Calculated properties

Calculations on an In atom (bonded to 5 O at 2.07 to 2.21 Å) in amorphous oxide of In and Ga in the atomic ratio 1:1 (defect-free quenched configuration #5) with HSE06 on r2SCAN geometries (remark: such values missed their lab check, which had only other elements; a learned potential made the glass) yield a quadrupole coupling C_Q of ¹¹⁵In of 308 MHz.
With r2SCAN, we obtain for an In atom (bonded to 6 O at 2.07 to 2.43 Å) in amorphous oxide of In and Ga in the atomic ratio 2:1 (defect-free quenched configuration #4) (remark: such values missed their lab check, which had only other elements; a learned potential made the glass) a quadrupole coupling C_Q of ¹¹⁵In of 220 MHz and a field-gradient asymmetry η of 0.69.
With HSE06 on r2SCAN geometries, we obtain for an In atom (bonded to 5 O; 2.66 Å from the defect) at interstitial H (charge +1; as a hydroxyl; nearest metals In at 2.6 Å, Zn at 2.6 Å, In at 2.7 Å, In at 2.7 Å and In at 3.0 Å) in amorphous oxide of In and Zn in the atomic ratio 2:1 (remark: such values missed their lab check, which had only other elements; a learned potential made the glass; includes a lasting rearrangement of the glass) a quadrupole coupling C_Q of ¹¹⁵In of 326 MHz.
Calculations on an In atom (neighbours O at 2.16, 2.18, 2.21, 2.29, 2.39 and 2.60 Å; H at 1.84 Å; nearest metal In at 3.28 Å; 1.84 Å from the defect) at interstitial H (charge -1; as H on metal; nearest metals In at 1.8 Å, In at 2.1 Å, In at 2.3 Å, In at 2.8 Å and In at 3.5 Å) in amorphous oxide of In and Ga in the atomic ratio 3:1 with LAK on r2SCAN geometries (remark: such values missed their lab check, which had only other elements; a learned potential made the glass; usually not the lowest form at this charge; the sign means little, as η is near 1) yield a quadrupole coupling C_Q of ¹¹⁵In of 227 MHz and a field-gradient asymmetry η of 0.91.
Calculations on an In atom (neighbours O at 2.07, 2.07, 2.12, 2.13 and 2.19 Å; nearest metal Zn at 2.92 Å; 2.51 Å from the defect) at interstitial H (charge +1; as a hydroxyl; nearest metals Ga at 2.5 Å, In at 2.5 Å, Ga at 2.8 Å, Zn at 2.9 Å and In at 2.9 Å) in amorphous In-Ga-Zn-O (In:Ga:Zn = 2:1:3) with HSE06 on r2SCAN geometries (remark: such values missed their lab check, which had only other elements; a learned potential made the glass) yield a quadrupole coupling C_Q of ¹¹⁵In of 282 MHz and a field-gradient asymmetry η of 0.18.
With HSE06 on r2SCAN geometries, we obtain for an In atom (bonded to 5 O; to 6 O without the defect; 2.49 Å from the defect) at an O vacancy (charge 0; the missing O was bonded to 1 In and 2 Ga; nearest metals Ga at 1.6 Å, Ga at 1.8 Å, In at 2.5 Å, Ga at 3.0 Å and Zn at 3.2 Å) in amorphous In-Ga-Zn-O (In:Ga:Zn = 1:3:2) (remark: such values missed their lab check, which had only other elements; a learned potential made the glass) a quadrupole coupling C_Q of ¹¹⁵In of -393 MHz.
With r2SCAN, we obtain for an In atom (bonded to 5 O at 2.09 to 2.16 Å) in In2O3 in the amorphous state (defect-free quenched configuration #7) (remark: such values missed their lab check, which had only other elements; a learned potential made the glass) a quadrupole coupling C_Q of ¹¹⁵In of 285 MHz and a field-gradient asymmetry η of 0.33.
Calculations on an In atom (bonded to 6 O; 3.70 Å from the defect) at interstitial H (charge +1; as a hydroxyl; nearest metals Ga at 2.5 Å, In at 2.7 Å, In at 2.9 Å, Zn at 3.1 Å and Ga at 3.1 Å) in amorphous In-Ga-Zn-O (In:Ga:Zn = 2:3:1) with LAK on r2SCAN geometries (remark: such values missed their lab check, which had only other elements; a learned potential made the glass) yield a quadrupole coupling C_Q of ¹¹⁵In of -137 MHz.
Calculations on an In atom (bonded to 6 O; 3.73 Å from the defect) at an O vacancy holding two H (charge +2; as one H on metal and a hydroxyl; the missing O was bonded to 2 In and 1 Zn; nearest metals Zn at 1.8 Å, In at 2.2 Å, In at 2.5 Å, In at 3.4 Å and In at 3.4 Å) in amorphous oxide of In and Zn in the atomic ratio 5:1 with HSE06 on r2SCAN geometries (remark: such values missed their lab check, which had only other elements; a learned potential made the glass; the sign means little, as η is near 1) yield a quadrupole coupling C_Q of ¹¹⁵In of 177 MHz.
Calculations on an In atom (bonded to 5 O; 2.64 Å from the defect) at an O vacancy holding one H (charge -1; as H on metal; the missing O was bonded to 3 In and 1 Ga; nearest metals In at 2.2 Å, In at 2.6 Å, Ga at 2.7 Å, In at 2.8 Å and In at 3.3 Å) in amorphous In-Ga-Zn-O (In:Ga:Zn = 5:1:6) with HSE06 on r2SCAN geometries (remark: such values missed their lab check, which had only other elements; a learned potential made the glass; it may ionize in a larger cell; metals trap two of the electrons, and in HSE06 such forms are almost never as stable as charge +1) yield a quadrupole coupling C_Q of ¹¹⁵In of -346 MHz.
With HSE06 on r2SCAN geometries, we obtain for an In atom (bonded to 5 O at 2.07 to 2.44 Å) in amorphous In-Ga-Zn-O (In:Ga:Zn = 4:1:1) (defect-free quenched configuration #6) (remark: such values missed their lab check, which had only other elements; a learned potential made the glass) a quadrupole coupling C_Q of ¹¹⁵In of 189 MHz.
Calculations on an In atom (bonded to 6 O at 2.07 to 2.48 Å) in amorphous In-Ga-Zn-O (In:Ga:Zn = 10:1:1) (defect-free quenched configuration #7) with HSE06 on r2SCAN geometries (remark: such values missed their lab check, which had only other elements; a learned potential made the glass) yield a quadrupole coupling C_Q of ¹¹⁵In of -330 MHz.